Calculated properties

Pb$_{2}$(HF$_{2}$)F$_{3}$ in Cmcm was studied in r2SCAN+rVV10, where its V/N equals 21.6 Å³ per atom.
Within r2SCAN+rVV10, PtPb$_{3}$Bi in P4$_{2}$/mnm is found to have a V/N of 27.0 Å³ per atom.
LuAl$_{3}$C$_{3}$ in P6$_{3}$/mmc was studied in DFT (r2SCAN), where its V/N equals 12.1 Å³ per atom.
Within r2SCAN+U, Mn$_{2}$O(PO$_{4}$) in C2/c is found to have a V/N of 11.6 Å³ per atom.
LaY$_{2}$Si$_{6}$ in P6/mmm was studied in DFT (r2SCAN), where its V/N equals 20.0 Å³ per atom.
Y$_{3}$Ag$_{4}$Ga$_{4}$ in Immm was studied in DFT (r2SCAN), where its V/N equals 20.3 Å³ per atom.
C$_{14}$H$_{18}$ClN$_{3}$O$_{4}$ in P-1 was studied in r2SCAN+rVV10, where its V/N equals 9.0 Å³ per atom.
Within DFT (r2SCAN), Ge$_{3}$(PO$_{4}$)F$_{3}$ in R3 is found to have a V/N of 16.1 Å³ per atom.